r2SCAN run on Sr2CdWO6 (P21/c), (001) surface, ending in O over 2 Sr, from the bulk band edges finished: electron affinity = 0.95 eV
HSE06 run on monoclinic ZrO2 (P21/c), Al on Zr's site next to La on Zr's site (remark: the host may rearrange around Al_Zr–La_Zr(0)) finished: binding energy (positive if they attract) (Al_Zr(0) + La_Zr(0) → Al_Zr–La_Zr(0)) = 2.06 eV
r2SCAN run on zinc-blende gallium arsenide, nitrogen-sulfur pair (N_As–S_As) (remark: the host may rearrange around N_As–S_As(-1)) finished: metastable transition level above valence band (0/-1) = 1.00 eV
r2SCAN+rVV10 run on Cs2Zr(BO3)2 (No. 166) finished: volume = 15.3 Å³/atom
HSE06 run on ordered Ga0.5Al0.5P (No. 122), (001) slab, half a plane of P termination above GaAl, from the bulk band edges finished: electron affinity = 3.85 eV
HSE06 run on C8H11NO7 (No. 2), (10-1) slab, H2O termination above H2C2O, from the bulk band edges finished: electron affinity = 3.17 eV
HSE06 run on Cu2O (Pn-3m), N on O's site next to Na on Cu's site (remark: shallow levels aren't counted) finished: highest stable charge = 0 e, lowest stable charge = -1 e
r2SCAN run on Nb5Si3 (pentaniobium trisilicide) (No. 140), (110) slab, Nb2Si2 termination above 2 Nb finished: work function = 4.31 eV
r2SCAN with HSE06 band edges run on Al3O3N (No. 166), aluminum-on-nitrogen antisite finished: emission width at 300 K (hole capture at charge +1) = 0.80 eV
HSE06 run on 2H-tungsten diselenide, selenium vacancy finished: zero phonon line (hole capture at charge -1) = 1.20 eV, relaxation energy (hole capture at charge -1) = 0.13 eV, mean phonon energy (hole capture at charge -1) = 17 meV, lower bound on the Huang Rhys factor (hole capture at charge -1) = 7.2, classical barrier to nonradiative capture (hole capture at charge -1) = 2.31 eV, emission peak if radiative (hole capture at charge -1) = 1.08 eV
HSE06 run on MgCN2 (magnesium cyanamide) (No. 194), dysprosium-for-magnesium substitution (remark: further charges may be stable; 4f levels left out) finished: transition level above valence band (+1/-1) = 3.89 eV, transition level below conduction band (+1/-1) = 1.08 eV
r2SCAN run on hexagonal lanthanum oxide, aluminum-nitrogen pair (Al_La–N_O) (remark: Al_La–N_O(+5) may not be converged) finished: transition level above valence band (+5/+4) = 0.48 eV
r2SCAN+rVV10 with HSE06 band edges run on ordered Mg0.5Cd0.5Te (No. 122), magnesium vacancy, in the growth that favours it most (remark: further charges may be stable) finished: formation energy with Fermi level at valence band top (charge +4) = 2.03 eV, formation energy with Fermi level at valence band top (charge +3) = 1.49 eV, formation energy with Fermi level at valence band top (charge +2) = 1.44 eV, formation energy with Fermi level at valence band top (charge 0) = 2.18 eV, formation energy with Fermi level at valence band top (charge -1) = 2.68 eV, formation energy with Fermi level at valence band top (charge -2) = 3.77 eV
r2SCAN with HSE06 band edges run on half-Heusler ScPdSb, antimony vacancy, in the growth that favours it most (remark: further charges may be stable) finished: formation energy with Fermi level at valence band top (charge +1) = 2.92 eV, formation energy with Fermi level at valence band top (charge 0) = 3.02 eV, formation energy with Fermi level at valence band top (charge -3) = 4.62 eV
r2SCAN+rVV10 with HSE06 band edges run on C14H11LiO4 (No. 2), carbon vacancy, site 2i at 0.01 0.29 0.78, in equilibrium with the phases into which the crystal would decompose (remark: further charges may be stable) finished: formation energy with Fermi level at valence band top (charge 0) = 0.55 eV, formation energy with Fermi level at valence band top (charge -1) = 5.45 eV
r2SCAN with HSE06 band edges run on cubic zinc indium sulfide (No. 227), indium self-interstitial, in the growth that favours it most (remark: further charges may be stable) finished: formation energy with Fermi level in mid gap = 1.15 eV
r2SCAN+U run on MnSeO4 (manganese selenate) (No. 62), neutral selenium vacancy, Se-rich finished: defect formation energy = 5.69 eV
HSE06 run on monoclinic hafnium oxide (No. 14), nitrogen-tin pair (N_O–Sn_Hf) (remark: the host may rearrange around N_O–Sn_Hf(+5); N_O(+5) may not be converged) finished: binding energy (positive if they attract) (N_O(+5) + Sn_Hf(0) → N_O–Sn_Hf(+5)) = -0.03 eV
r2SCAN with HSE06 band edges run on Sr2Al2O5 (Ima2), interstitial Al, in the growth that favours it most (remark: further charges may be stable) finished: formation energy with Fermi level in mid gap = 1.37 eV
DD-RSH-CAM run on cubic strontium titanate (No. 221), iron-for-strontium substitution (remark: further charges may be stable; The perfect crystal gains by a distortion that a defect or a carrier set off in another calculation, so it is probably unstable at 0 K, and these numbers are for the undistorted form) finished: transition level above valence band (+2/+1) = 0.71 eV, transition level below conduction band (+2/+1) = 3.55 eV, transition level above valence band (+1/0) = 2.64 eV, transition level below conduction band (+1/0) = 1.62 eV, transition level above valence band (0/-1) = 3.67 eV, transition level below conduction band (0/-1) = 0.59 eV; vs experimental value: SrTiO3 (phase not stated): defect level above the valence band = 0.6 eV (for Fe, 973 K, acceptor, approximate)
r2SCAN with HSE06 band edges run on Ag2MgSiSe3S (Cm), Er on Ag's site (remark: further charges may be stable; 4f levels left out) finished: transition level above valence band (+2/0) = 1.23 eV, transition level below conduction band (+2/0) = 0.68 eV
r2SCAN run on KNaTeO3·3H2O (P31c), (10-10) surface, ending in 2 O over H, from the bulk band edges finished: ionization energy = 5.26 eV
r2SCAN+rVV10 with HSE06 band edges run on ordered Cd0.25Zn0.75Te (No. 215), zinc self-interstitial finished: unpaired electrons (charge +2) = 0.00, unpaired electrons (charge +1) = 1, unpaired electrons (charge 0) = 0.00
r2SCAN with HSE06 band edges run on KBOF2 (No. 14), sulfur-for-fluorine substitution, site 4e at 0.09 0.72 0.37 finished: unpaired electrons (charge +3) = 0.00, unpaired electrons (charge +2) = 1, unpaired electrons (charge +1) = 0.00, unpaired electrons (charge 0) = 1, unpaired electrons (charge -1) = 0.00
r2SCAN+rVV10 with HSE06 band edges run on ordered ZnTe0.75Se0.25 (No. 215), aluminum-for-zinc substitution, in the growth that favours it most finished: formation energy with Fermi level in mid gap = 0.29 eV
r2SCAN with HSE06 band edges run on 2H-CuAlO2 (P63/mmc), O vacancy, in the growth that favours it most (remark: further charges may be stable) finished: formation energy with Fermi level at valence band top (charge +2) = 2.72 eV, formation energy with Fermi level at valence band top (charge +1) = 3.25 eV, formation energy with Fermi level at valence band top (charge 0) = 4.34 eV
r2SCAN run on LiLa4CuO8 (No. 65), (010) slab, O termination above O and 2 La, from the bulk band edges finished: electron affinity = 3.73 eV
r2SCAN+U run on AgCuCrF6 (No. 15), (11-1) slab, half a plane of Ag termination above F and Cu finished: empty surface states below conduction bottom = 0.59 eV, tensile surface stress averaged over directions = 0.0 N/m
DD-RSH-CAM run on TiGeO4 (No. 14), oxygen vacancy, site 4e at 0.35 0.7 0.66 (remark: further charges may be stable) finished: transition level above valence band (+2/+1) = 3.38 eV, transition level below conduction band (+2/+1) = 0.84 eV, transition level above valence band (+1/0) = 4.11 eV, transition level below conduction band (+1/0) = 0.11 eV
r2SCAN run on MnCo0.75Ni0.25Si (Pnma), random alloy finished: volume = 12.0 Å³/atom
HSE06 run on MgSO4·H2O (No. 15), chlorine-for-oxygen substitution, site 4e at 0 0.88 0.25 finished: transition level above valence band (+1/-1) = 4.13 eV, transition level below conduction band (+1/-1) = 3.54 eV
HSE06 run on Ga2VMoO6 (No. 15), (110) slab, O termination above V, from the bulk band edges finished: ionization energy = 5.72 eV